Simulation summary

- monoclinic ordered K2Se0.5S2.5 [Cm, #8]: TM calculated minimum direct energy gap 1.412 eV
- cubic AgBaBiCa [F-43m, #216]: evGW0@r²SCAN calculated minimum direct energy gap 0.668 eV
- rhombohedral Pb6Se7Sn [R-3m, #166]: LDA (remark: doubtful: the gap is so narrow that the bands may be crossed or inverted) calculated minimum direct energy gap 0.085 eV
- cubic RuTeTi [F-43m, #216]: HSE12 calculated minimum direct energy gap 2.163 eV